Relaxed structures from a DFT study of Mo substituting for Si at the coincidence interface of Si-terminated CoSi2(111) with two sheets of graphene

They can include metastable forms and reference structures, such as a clean host or a free molecule. Learned potentials proposed many of the starting structures, and made any amorphous part.

A periodic cell (Co32MoSi63), relaxed in r2SCAN+rVV10:
96
Lattice="10.6141 0 0 0 10.6141 0 0 0 10.6141" pbc="T T T"
Si 1.324 1.326 1.326
Si 3.942 1.327 1.327
Mo 6.631 1.33 1.326
Si 9.319 1.326 1.325
Si 1.323 3.987 1.326
Si 3.965 3.99 1.329
Si 6.631 4.018 1.328
Si 9.296 3.991 1.319
Si 1.325 6.63 1.323
Si 3.97 6.636 1.328
Si 6.63 6.631 1.322
Si 9.289 6.636 1.327
Si 1.322 9.282 1.326
Si 3.967 9.274 1.319
Si 6.63 9.255 1.327
Si 9.297 9.274 1.328
Co 0.001 2.655 2.653
Co 5.293 2.663 2.661
Co 2.642 5.314 2.655
Co 7.959 5.315 2.654
Co 0.005 7.953 2.655
Co 5.303 7.955 2.654
Co 2.643 10.612 2.654
Co 7.965 10.607 2.66
Si 1.322 1.329 3.986
Si 3.966 1.327 3.989
Si 6.628 1.327 4.016
Si 9.294 1.323 3.988
Si 1.326 3.978 3.978
Si 3.964 3.995 3.993
Si 6.627 3.991 3.99
Si 9.279 3.978 3.976
Si 1.322 6.636 3.988
Si 3.976 6.629 3.978
Si 6.63 6.636 3.987
Si 9.286 6.635 3.979
Si 1.322 9.284 3.978
Si 3.979 9.293 3.977
Si 6.635 9.274 3.99
Si 9.294 9.277 3.992
Co 2.642 2.654 5.312
Co 7.958 2.656 5.311
Co 5.301 5.315 5.312
Co 10.61 5.305 5.305
Co 2.651 7.962 5.305
Co 7.959 7.953 5.313
Co 0.002 10.611 5.311
Co 5.3 10.612 5.312
Si 1.324 1.32 6.629
Si 3.97 1.33 6.635
Si 6.633 1.324 6.63
Si 9.288 1.329 6.633
Si 1.323 3.988 6.634
Si 3.977 3.978 6.627
Si 6.629 3.988 6.634
Si 9.285 3.978 6.633
Si 1.324 6.633 6.631
Si 3.969 6.635 6.634
Si 6.631 6.631 6.632
Si 9.29 6.636 6.633
Si 1.323 9.284 6.634
Si 3.978 9.284 6.634
Si 6.629 9.283 6.634
Si 9.286 9.284 6.627
Co 0.005 2.655 7.95
Co 5.303 2.656 7.953
Co 2.651 5.305 7.96
Co 7.96 5.314 7.952
Co 5.301 7.952 7.952
Co 10.61 7.962 7.961
Co 2.644 10.611 7.953
Co 7.96 10.61 7.953
Si 1.323 1.329 9.281
Si 3.968 1.321 9.273
Si 6.631 1.327 9.251
Si 9.296 1.328 9.272
Si 1.321 3.979 9.284
Si 3.98 3.977 9.291
Si 6.636 3.989 9.272
Si 9.296 3.994 9.274
Si 1.324 6.635 9.28
Si 3.977 6.634 9.284
Si 6.63 6.636 9.282
Si 9.285 6.628 9.283
Si 1.328 9.283 9.284
Si 3.966 9.278 9.276
Si 6.627 9.275 9.273
Si 9.28 9.293 9.291
Co 2.644 2.655 10.611
Co 7.967 2.663 10.603
Co 0.004 5.314 10.61
Co 5.301 5.311 10.611
Co 2.644 7.953 10.611
Co 7.96 7.955 10.611
Co 0.005 10.612 10.61
Co 5.297 10.607 10.606

A periodic cell (C84Co36MoSi71), relaxed in r2SCAN+rVV10 with the first 69 atoms held:
192
Lattice="5.6295 9.7506 0 -11.259 0 0 0 0 20.6422" pbc="T T T"
C -9.938 0.454 15.361
C -2.432 0.453 15.366
C -4.844 0.918 15.366
C -1.091 0.918 15.361
C -7.257 1.382 15.364
C -3.504 1.382 15.369
C -9.669 1.847 15.358
C -5.916 1.847 15.364
C -8.33 2.31 15.364
C -0.823 2.311 15.358
C -3.235 2.775 15.366
C 0.517 2.775 15.361
C -5.648 3.239 15.358
C -1.894 3.239 15.364
C -8.061 3.704 15.366
C -4.308 3.704 15.361
C -6.72 4.168 15.361
C 0.786 4.169 15.366
C -1.627 4.632 15.364
C 2.126 4.632 15.369
C -4.04 5.097 15.358
C -0.287 5.098 15.364
C -6.452 5.561 15.358
C -2.7 5.56 15.364
C -5.112 6.025 15.361
C 2.394 6.025 15.366
C -0.019 6.489 15.358
C 3.735 6.489 15.364
C -2.432 6.954 15.366
C 1.321 6.954 15.361
C -4.844 7.419 15.366
C -1.091 7.419 15.361
C -3.504 7.883 15.369
C 4.002 7.883 15.364
C -5.916 8.348 15.364
C 1.59 8.347 15.358
C -0.823 8.812 15.358
C 2.929 8.811 15.364
C -3.236 9.276 15.366
C 0.517 9.275 15.361
C -1.895 9.74 15.364
C 5.611 9.74 15.358
Si -9.134 0.296 18.769
Si -5.378 0.299 18.769
Si -1.629 0.3 18.769
Si -3.504 3.547 18.769
Si 0.252 3.55 18.769
Si -7.258 3.551 18.769
Si -5.378 6.8 18.769
Si -1.629 6.801 18.769
Si 2.125 6.797 18.769
Co -9.133 2.464 19.424
Co -5.382 2.466 19.424
Co -1.626 2.467 19.424
Co -7.255 5.717 19.424
Co -3.503 5.714 19.424
Co 0.248 5.716 19.424
Co -5.382 8.966 19.424
Co -1.626 8.968 19.424
Co 2.126 8.964 19.424
Si -7.257 1.382 20.189
Si -3.504 1.382 20.186
Si 0.249 1.382 20.189
Si -5.38 4.632 20.189
Si -1.627 4.632 20.189
Si 2.126 4.632 20.186
Si -3.504 7.883 20.186
Si 0.249 7.883 20.189
Si 4.002 7.883 20.189
Si -9.139 2.466 1.065
Si -5.377 2.466 1.065
Si -1.627 2.465 1.071
Si -7.258 5.714 1.066
Si -3.504 5.71 1.066
Si 0.247 5.711 1.065
Si -5.384 8.966 1.066
Si -1.627 8.965 1.07
Si 2.129 8.967 1.066
Co -7.258 1.388 1.847
Co -3.504 1.381 1.845
Co 0.248 1.38 1.848
Co -5.384 4.633 1.844
Co -1.629 4.631 1.848
Co 2.127 4.633 1.842
Co -3.508 7.878 1.845
Co 0.254 7.879 1.847
Co 4.003 7.876 1.844
Si -9.129 0.294 2.578
Si -5.385 0.295 2.578
Si -1.629 0.289 2.603
Si -7.259 3.545 2.587
Si -3.511 3.55 2.603
Si 0.253 3.55 2.603
Si -5.378 6.799 2.587
Si -1.627 6.804 2.578
Si 2.123 6.8 2.587
Si -7.265 1.372 4.15
Si -3.525 1.364 4.133
Si 0.254 1.364 4.136
Si -5.391 4.624 4.146
Si -1.636 4.637 4.137
Si 2.118 4.623 4.145
Si -3.513 7.872 4.148
Si 3.994 7.87 4.146
Si 0.24 7.872 4.15
Co -9.14 0.287 4.882
Co -5.39 0.287 4.881
Co -1.636 0.284 4.918
Co -7.266 3.539 4.888
Co -3.517 3.541 4.918
Co 0.243 3.54 4.918
Co -5.388 6.79 4.888
Co -1.637 6.791 4.882
Co 2.117 6.789 4.888
Si -9.133 2.455 5.667
Si -5.398 2.455 5.667
Mo -1.637 2.454 5.738
Si -7.265 5.706 5.661
Si -3.517 5.714 5.668
Si 0.245 5.713 5.668
Si -5.383 8.948 5.668
Si 2.112 8.948 5.668
Si -1.635 8.956 5.663
Si -1.637 0.25 7.248
Si -9.15 0.292 7.184
Si -5.381 0.294 7.182
Si -7.266 3.538 7.193
Si -3.544 3.557 7.248
Si 0.271 3.555 7.247
Si -5.39 6.787 7.193
Si -1.636 6.777 7.184
Si 2.117 6.788 7.193
Co -7.266 5.704 7.942
Co -1.635 8.954 7.948
Co -9.132 2.45 7.956
Co -5.4 2.451 7.957
Co -1.637 2.453 8.046
Co -3.517 5.714 7.958
Co 0.243 5.713 7.958
Co -5.383 8.946 7.958
Co 2.108 8.946 7.958
Si -7.266 1.361 8.611
Si -3.53 1.36 8.64
Si 0.256 1.359 8.641
Si -5.398 4.625 8.613
Si -1.637 4.639 8.649
Si 2.124 4.624 8.612
Si -3.505 7.876 8.604
Si 0.232 7.874 8.605
Si 3.991 7.862 8.62
C -6.229 0.435 12.011
C -2.477 0.436 12.018
C -8.643 0.9 12.011
C -4.889 0.9 12.014
C -7.302 1.364 12.006
C 0.204 1.364 12.024
C -9.714 1.829 12.02
C -2.208 1.829 12.024
C -4.622 2.293 12.018
C -0.869 2.293 12.027
C -7.033 2.758 12.011
C -3.281 2.757 12.02
C -5.694 3.221 12.018
C 1.813 3.221 12.016
C -8.106 3.686 12.013
C -0.6 3.685 12.02
C 0.74 4.15 12.017
C -3.014 4.15 12.018
C -5.426 4.615 12.019
C -1.673 4.614 12.014
C -7.838 5.08 12.014
C -4.085 5.079 12.019
C -6.498 5.543 12.016
C 1.008 5.543 12.016
C -1.404 6.008 12.014
C 2.348 6.008 12.012
C -3.817 6.471 12.015
C -0.064 6.471 12.018
C -6.229 6.935 12.011
C -2.477 6.936 12.014
C -4.889 7.4 12.013
C 2.616 7.401 12.011
C 0.204 7.865 12.017
C 3.957 7.865 12.007
C -2.209 8.33 12.014
C 1.545 8.329 12.017
C -4.622 8.793 12.015
C -0.869 8.794 12.016
C -3.281 9.258 12.013
C 4.226 9.258 12.014
C 1.813 9.722 12.017
C 5.565 9.722 12.02

A periodic cell (C84Co36MoSi71), relaxed in r2SCAN+rVV10 with the first 69 atoms held:
192
Lattice="5.6295 9.7506 0 -11.259 0 0 0 0 20.6422" pbc="T T T"
C -9.938 0.454 15.361
C -2.432 0.453 15.366
C -4.844 0.918 15.366
C -1.091 0.918 15.361
C -7.257 1.382 15.364
C -3.504 1.382 15.369
C -9.669 1.847 15.358
C -5.916 1.847 15.364
C -8.33 2.31 15.364
C -0.823 2.311 15.358
C -3.235 2.775 15.366
C 0.517 2.775 15.361
C -5.648 3.239 15.358
C -1.894 3.239 15.364
C -8.061 3.704 15.366
C -4.308 3.704 15.361
C -6.72 4.168 15.361
C 0.786 4.169 15.366
C -1.627 4.632 15.364
C 2.126 4.632 15.369
C -4.04 5.097 15.358
C -0.287 5.098 15.364
C -6.452 5.561 15.358
C -2.7 5.56 15.364
C -5.112 6.025 15.361
C 2.394 6.025 15.366
C -0.019 6.489 15.358
C 3.735 6.489 15.364
C -2.432 6.954 15.366
C 1.321 6.954 15.361
C -4.844 7.419 15.366
C -1.091 7.419 15.361
C -3.504 7.883 15.369
C 4.002 7.883 15.364
C -5.916 8.348 15.364
C 1.59 8.347 15.358
C -0.823 8.812 15.358
C 2.929 8.811 15.364
C -3.236 9.276 15.366
C 0.517 9.275 15.361
C -1.895 9.74 15.364
C 5.611 9.74 15.358
Si -9.134 0.296 18.769
Si -5.378 0.299 18.769
Si -1.629 0.3 18.769
Si -3.504 3.547 18.769
Si 0.252 3.55 18.769
Si -7.258 3.551 18.769
Si -5.378 6.8 18.769
Si -1.629 6.801 18.769
Si 2.125 6.797 18.769
Co -9.133 2.464 19.424
Co -5.382 2.466 19.424
Co -1.626 2.467 19.424
Co -7.255 5.717 19.424
Co -3.503 5.714 19.424
Co 0.248 5.716 19.424
Co -5.382 8.966 19.424
Co -1.626 8.968 19.424
Co 2.126 8.964 19.424
Si -7.257 1.382 20.189
Si -3.504 1.382 20.186
Si 0.249 1.382 20.189
Si -5.38 4.632 20.189
Si -1.627 4.632 20.189
Si 2.126 4.632 20.186
Si -3.504 7.883 20.186
Si 0.249 7.883 20.189
Si 4.002 7.883 20.189
Si -9.134 2.467 1.069
Si -5.377 2.468 1.071
Si -1.631 2.468 1.071
Si -7.256 5.715 1.067
Si -3.505 5.712 1.071
Si 0.246 5.714 1.068
Si -5.384 8.965 1.068
Si -1.627 8.965 1.069
Si 2.125 8.967 1.068
Co -7.256 1.383 1.843
Co -3.504 1.383 1.841
Co 0.247 1.383 1.843
Co -5.38 4.631 1.843
Co -1.63 4.631 1.844
Co 2.126 4.632 1.842
Co -3.505 7.882 1.841
Co 0.248 7.882 1.845
Co 4.002 7.883 1.845
Si -9.134 0.299 2.575
Si -5.381 0.3 2.58
Si -1.628 0.3 2.581
Si -7.257 3.548 2.58
Si -3.506 3.547 2.622
Si 0.248 3.549 2.581
Si -5.38 6.799 2.581
Si -1.63 6.799 2.582
Si 2.125 6.799 2.575
Si -7.265 1.376 4.143
Si -3.512 1.385 4.138
Si 0.24 1.375 4.144
Si -5.382 4.622 4.14
Si -1.642 4.623 4.14
Si 2.116 4.625 4.145
Si -3.513 7.876 4.142
Si 0.239 7.877 4.147
Si 3.994 7.876 4.147
Co -9.142 0.293 4.874
Co -5.388 0.296 4.883
Co -1.637 0.295 4.884
Co -7.264 3.542 4.883
Co -3.511 3.544 4.947
Co 0.238 3.543 4.884
Co -5.387 6.791 4.885
Co -1.638 6.791 4.885
Co 2.116 6.792 4.873
Si -9.142 2.46 5.653
Si -5.399 2.454 5.668
Si -1.624 2.453 5.669
Si -7.263 5.708 5.663
Si -3.512 5.723 5.671
Si 0.238 5.708 5.665
Si -5.389 8.96 5.654
Si -1.635 8.96 5.653
Si 2.116 8.963 5.663
Si -9.143 0.293 7.168
Si -5.394 0.287 7.182
Si -1.632 0.285 7.183
Si -7.273 3.542 7.182
Si 0.247 3.542 7.183
Si -5.393 6.8 7.184
Si -1.634 6.799 7.184
Si 2.117 6.793 7.167
Mo -3.511 3.544 7.338
Co -9.143 2.46 7.947
Co -7.281 5.718 7.949
Co 2.116 8.941 7.95
Co -5.392 8.958 7.95
Co -1.635 8.959 7.947
Co -5.429 2.436 7.974
Co -1.595 2.434 7.977
Co 0.256 5.719 7.951
Co -3.514 5.757 7.98
Si -7.316 1.347 8.629
Si -3.514 1.294 8.626
Si 0.293 1.347 8.626
Si 2.117 4.614 8.59
Si -5.461 4.667 8.629
Si -1.565 4.668 8.637
Si -3.512 7.938 8.624
Si 0.23 7.883 8.591
Si 4.001 7.881 8.599
C -6.232 0.374 12.003
C -2.479 0.375 12.005
C -8.645 0.84 12.006
C -4.892 0.839 12.001
C -7.304 1.304 11.999
C 0.202 1.304 12.012
C -9.716 1.768 12.011
C -2.211 1.768 12.002
C -4.624 2.232 11.998
C -0.871 2.232 12.006
C -7.036 2.697 12
C -3.283 2.697 11.996
C -5.696 3.16 12
C 1.811 3.161 12.006
C -8.108 3.626 12.003
C -0.602 3.624 11.998
C -3.016 4.09 11.994
C 0.738 4.089 12.002
C -5.428 4.554 12.001
C -1.675 4.554 11.991
C -7.84 5.019 12.004
C -4.087 5.019 12
C -6.501 5.483 12.006
C 1.005 5.482 12.002
C -1.406 5.948 12
C 2.346 5.947 12.002
C -3.819 6.411 12.004
C -0.066 6.411 12.006
C -6.232 6.875 12.003
C -2.479 6.876 12.005
C -4.892 7.339 12.006
C 2.614 7.34 12.001
C 0.202 7.804 12.008
C 3.955 7.804 11.999
C -2.211 8.269 12.009
C 1.543 8.269 12.007
C -4.624 8.733 12.011
C -0.871 8.733 12.01
C -3.284 9.197 12.009
C 4.223 9.198 12.005
C 1.811 9.661 12.006
C 5.563 9.661 12.013

A periodic cell (C84Co36MoSi71), relaxed in r2SCAN+rVV10 with the first 69 atoms held:
192
Lattice="5.6295 9.7506 0 -11.259 0 0 0 0 20.6422" pbc="T T T"
C -9.938 0.454 15.361
C -2.432 0.453 15.366
C -4.844 0.918 15.366
C -1.091 0.918 15.361
C -7.257 1.382 15.364
C -3.504 1.382 15.369
C -9.669 1.847 15.358
C -5.916 1.847 15.364
C -8.33 2.31 15.364
C -0.823 2.311 15.358
C -3.235 2.775 15.366
C 0.517 2.775 15.361
C -5.648 3.239 15.358
C -1.894 3.239 15.364
C -8.061 3.704 15.366
C -4.308 3.704 15.361
C -6.72 4.168 15.361
C 0.786 4.169 15.366
C -1.627 4.632 15.364
C 2.126 4.632 15.369
C -4.04 5.097 15.358
C -0.287 5.098 15.364
C -6.452 5.561 15.358
C -2.7 5.56 15.364
C -5.112 6.025 15.361
C 2.394 6.025 15.366
C -0.019 6.489 15.358
C 3.735 6.489 15.364
C -2.432 6.954 15.366
C 1.321 6.954 15.361
C -4.844 7.419 15.366
C -1.091 7.419 15.361
C -3.504 7.883 15.369
C 4.002 7.883 15.364
C -5.916 8.348 15.364
C 1.59 8.347 15.358
C -0.823 8.812 15.358
C 2.929 8.811 15.364
C -3.236 9.276 15.366
C 0.517 9.275 15.361
C -1.895 9.74 15.364
C 5.611 9.74 15.358
Si -9.134 0.296 18.769
Si -5.378 0.299 18.769
Si -1.629 0.3 18.769
Si -3.504 3.547 18.769
Si 0.252 3.55 18.769
Si -7.258 3.551 18.769
Si -5.378 6.8 18.769
Si -1.629 6.801 18.769
Si 2.125 6.797 18.769
Co -9.133 2.464 19.424
Co -5.382 2.466 19.424
Co -1.626 2.467 19.424
Co -7.255 5.717 19.424
Co -3.503 5.714 19.424
Co 0.248 5.716 19.424
Co -5.382 8.966 19.424
Co -1.626 8.968 19.424
Co 2.126 8.964 19.424
Si -7.257 1.382 20.189
Si -3.504 1.382 20.186
Si 0.249 1.382 20.189
Si -5.38 4.632 20.189
Si -1.627 4.632 20.189
Si 2.126 4.632 20.186
Si -3.504 7.883 20.186
Si 0.249 7.883 20.189
Si 4.002 7.883 20.189
Si -9.136 2.464 1.067
Si -5.38 2.462 1.063
Si -1.625 2.464 1.068
Si -7.259 5.717 1.063
Si -3.502 5.717 1.064
Si 0.249 5.708 1.067
Si -5.381 8.969 1.068
Si -1.633 8.969 1.067
Si 2.131 8.968 1.067
Co -5.38 4.631 1.836
Co 0.249 7.881 1.827
Co -7.26 1.384 1.854
Co -3.501 1.385 1.853
Co 0.249 1.382 1.857
Co -1.63 4.628 1.855
Co 2.127 4.627 1.853
Co -3.509 7.882 1.853
Co 4.007 7.882 1.855
Si -9.138 0.299 2.597
Si -5.38 0.291 2.57
Si -1.623 0.3 2.598
Si -7.272 3.539 2.612
Si -3.491 3.539 2.613
Si 0.248 3.543 2.597
Si -5.381 6.813 2.613
Si -1.622 6.801 2.57
Si 2.12 6.801 2.571
Si -5.385 4.626 4.034
Si -7.285 1.38 4.147
Si -3.485 1.381 4.146
Si -1.626 4.604 4.147
Si 2.113 4.603 4.146
Si -3.526 7.894 4.146
Si 0.244 7.876 4.119
Si 4.013 7.892 4.147
Si 0.243 1.376 4.159
Co -9.144 0.295 4.918
Co -5.385 0.27 4.87
Co -1.628 0.294 4.918
Co -7.253 3.547 4.936
Co -3.518 3.548 4.937
Co 0.243 3.537 4.918
Co -5.386 6.782 4.938
Co -1.614 6.805 4.869
Co 2.101 6.803 4.871
Si -5.387 2.318 5.62
Si -7.385 5.777 5.621
Si -3.386 5.779 5.621
Si -9.143 2.458 5.699
Si -1.631 2.456 5.699
Si 0.243 5.709 5.657
Si -5.385 8.962 5.699
Si -1.633 8.96 5.657
Si 2.12 8.959 5.657
Mo -5.386 4.626 6.537
Si -9.146 0.298 7.224
Si -5.386 0.293 7.2
Si -1.625 0.295 7.224
Si 0.243 3.533 7.224
Si -1.633 6.792 7.199
Si 2.121 6.792 7.2
Si -7.378 3.477 7.331
Si -3.395 3.479 7.334
Si -5.386 6.922 7.334
Co -5.388 2.433 7.95
Co 0.243 5.718 7.931
Co -1.624 8.955 7.932
Co 2.111 8.953 7.932
Co -9.164 2.445 8.02
Co -1.61 2.444 8.02
Co -7.286 5.722 7.952
Co -3.485 5.723 7.953
Co -5.385 8.985 8.021
Si -7.253 1.314 8.633
Si -3.524 1.313 8.626
Si -1.585 4.666 8.634
Si 2.071 4.666 8.626
Si -3.449 7.895 8.626
Si 0.242 7.875 8.58
Si 3.936 7.895 8.634
Si 0.242 1.374 8.698
C -6.233 0.442 11.999
C -2.48 0.443 12.008
C -8.647 0.907 12.008
C -4.893 0.907 11.995
C -7.306 1.371 11.992
C 0.201 1.372 12.023
C -9.718 1.836 12.018
C -2.212 1.837 12.008
C -4.625 2.3 11.979
C -0.872 2.301 12.018
C -7.037 2.765 11.98
C -3.284 2.765 11.987
C -5.697 3.229 11.967
C 1.809 3.228 12.008
C -8.11 3.693 11.988
C -0.603 3.692 12.008
C -3.017 4.157 11.979
C 0.737 4.157 12.009
C -5.429 4.622 11.961
C -1.676 4.622 11.991
C -7.842 5.086 11.98
C -4.089 5.086 11.967
C -6.501 5.55 11.968
C 1.004 5.55 12.006
C -1.407 6.016 11.998
C 2.344 6.015 11.995
C -3.82 6.479 11.979
C -0.068 6.479 12.01
C -6.233 6.943 11.98
C -2.48 6.944 11.995
C -4.893 7.408 11.988
C 2.612 7.408 11.998
C 0.201 7.872 12.011
C 3.953 7.872 11.991
C -2.212 8.337 12.007
C 1.541 8.336 12.01
C -4.625 8.801 12.008
C -0.872 8.801 12.011
C -3.285 9.265 12.008
C 4.222 9.266 12.008
C 1.81 9.729 12.006
C 5.562 9.729 12.018

A periodic cell (C84Co36MoSi71), relaxed in r2SCAN+rVV10 with the first 69 atoms held:
192
Lattice="5.6295 9.7506 0 -11.259 0 0 0 0 20.6422" pbc="T T T"
C -9.938 0.454 15.361
C -2.432 0.453 15.366
C -4.844 0.918 15.366
C -1.091 0.918 15.361
C -7.257 1.382 15.364
C -3.504 1.382 15.369
C -9.669 1.847 15.358
C -5.916 1.847 15.364
C -8.33 2.31 15.364
C -0.823 2.311 15.358
C -3.235 2.775 15.366
C 0.517 2.775 15.361
C -5.648 3.239 15.358
C -1.894 3.239 15.364
C -8.061 3.704 15.366
C -4.308 3.704 15.361
C -6.72 4.168 15.361
C 0.786 4.169 15.366
C -1.627 4.632 15.364
C 2.126 4.632 15.369
C -4.04 5.097 15.358
C -0.287 5.098 15.364
C -6.452 5.561 15.358
C -2.7 5.56 15.364
C -5.112 6.025 15.361
C 2.394 6.025 15.366
C -0.019 6.489 15.358
C 3.735 6.489 15.364
C -2.432 6.954 15.366
C 1.321 6.954 15.361
C -4.844 7.419 15.366
C -1.091 7.419 15.361
C -3.504 7.883 15.369
C 4.002 7.883 15.364
C -5.916 8.348 15.364
C 1.59 8.347 15.358
C -0.823 8.812 15.358
C 2.929 8.811 15.364
C -3.236 9.276 15.366
C 0.517 9.275 15.361
C -1.895 9.74 15.364
C 5.611 9.74 15.358
Si -9.134 0.296 18.769
Si -5.378 0.299 18.769
Si -1.629 0.3 18.769
Si -3.504 3.547 18.769
Si 0.252 3.55 18.769
Si -7.258 3.551 18.769
Si -5.378 6.8 18.769
Si -1.629 6.801 18.769
Si 2.125 6.797 18.769
Co -9.133 2.464 19.424
Co -5.382 2.466 19.424
Co -1.626 2.467 19.424
Co -7.255 5.717 19.424
Co -3.503 5.714 19.424
Co 0.248 5.716 19.424
Co -5.382 8.966 19.424
Co -1.626 8.968 19.424
Co 2.126 8.964 19.424
Si -7.257 1.382 20.189
Si -3.504 1.382 20.186
Si 0.249 1.382 20.189
Si -5.38 4.632 20.189
Si -1.627 4.632 20.189
Si 2.126 4.632 20.186
Si -3.504 7.883 20.186
Si 0.249 7.883 20.189
Si 4.002 7.883 20.189
Si -9.131 2.464 1.067
Si -5.383 2.465 1.067
Si -1.627 2.463 1.063
Si -7.256 5.708 1.067
Si -3.506 5.716 1.063
Si 0.251 5.717 1.064
Si -5.375 8.969 1.067
Si -1.627 8.97 1.068
Si 2.12 8.969 1.067
Co -1.627 4.632 1.836
Co 4.003 7.881 1.827
Co -7.256 1.383 1.857
Co -3.506 1.385 1.852
Co 0.253 1.385 1.855
Co -5.379 4.628 1.855
Co 2.124 4.628 1.852
Co -3.498 7.882 1.852
Co 0.245 7.882 1.855
Si -9.129 0.3 2.598
Si -5.385 0.3 2.597
Si -1.627 0.291 2.57
Si -7.258 3.544 2.597
Si -3.519 3.539 2.612
Si 0.263 3.54 2.612
Si -5.385 6.802 2.57
Si -1.628 6.814 2.613
Si 2.131 6.801 2.569
Si -1.632 4.627 4.034
Si -3.531 1.381 4.145
Si 0.268 1.381 4.147
Si -5.393 4.604 4.147
Si 2.128 4.605 4.145
Si -3.493 7.893 4.145
Si 0.228 7.895 4.147
Si 3.998 7.877 4.118
Si -7.262 1.376 4.159
Co -9.133 0.295 4.917
Co -5.39 0.296 4.917
Co -1.631 0.27 4.87
Co -7.263 3.537 4.918
Co -3.5 3.548 4.935
Co 0.235 3.549 4.936
Co -5.404 6.804 4.87
Co -1.632 6.782 4.937
Co 2.14 6.805 4.868
Si -1.633 2.319 5.619
Si -3.631 5.778 5.62
Si 0.368 5.78 5.621
Si -9.136 2.457 5.698
Si -5.389 2.459 5.699
Si -7.262 5.709 5.655
Si -5.384 8.96 5.657
Si -1.632 8.963 5.699
Si 2.121 8.961 5.655
Mo -1.631 4.627 6.537
Si -9.129 0.298 7.224
Si -5.393 0.299 7.223
Si -1.631 0.293 7.198
Si -7.261 3.533 7.224
Si -5.385 6.794 7.199
Si 2.123 6.794 7.198
Si -3.623 3.478 7.33
Si 0.359 3.48 7.333
Si -1.631 6.923 7.333
Co -1.633 2.433 7.948
Co -7.261 5.719 7.929
Co -3.533 5.722 7.95
Co -5.393 8.955 7.932
Co 2.129 8.955 7.929
Co -9.116 2.445 8.02
Co -5.409 2.446 8.021
Co 0.271 5.725 7.952
Co -1.631 8.986 8.021
Si -3.497 1.314 8.625
Si 0.23 1.314 8.627
Si -5.434 4.667 8.627
Si 2.17 4.667 8.626
Si -3.569 7.896 8.626
Si 0.305 7.897 8.627
Si 3.996 7.876 8.586
Si -7.264 1.375 8.704
C -6.313 0.433 12.012
C -2.561 0.434 12.002
C -8.727 0.899 12.009
C -4.974 0.898 12.009
C -7.386 1.363 12.008
C 0.12 1.363 12.003
C -9.798 1.827 12.007
C -2.293 1.828 11.995
C -4.706 2.292 12.005
C -0.953 2.292 11.991
C -7.118 2.757 12.011
C -3.366 2.756 11.992
C -5.778 3.22 12.011
C 1.729 3.22 12.002
C -8.19 3.685 12.008
C -0.685 3.684 11.977
C -3.097 4.149 11.98
C 0.656 4.148 11.988
C -5.51 4.613 12.007
C -1.757 4.613 11.971
C -7.922 5.078 12.008
C -4.169 5.078 11.994
C -6.582 5.542 12.011
C 0.924 5.541 11.991
C -1.488 6.006 11.978
C 2.264 6.006 12
C -3.901 6.47 11.996
C -0.148 6.47 11.99
C -6.314 6.934 12.003
C -2.561 6.935 11.991
C -4.974 7.399 12.003
C 2.532 7.399 12
C 0.12 7.863 12.003
C 3.873 7.863 11.997
C -2.293 8.328 12.004
C 1.461 8.328 12.007
C -4.706 8.792 12.008
C -0.953 8.792 12.01
C -3.366 9.256 12.008
C 4.141 9.257 12.001
C 1.729 9.72 12.008
C 5.481 9.72 12.008
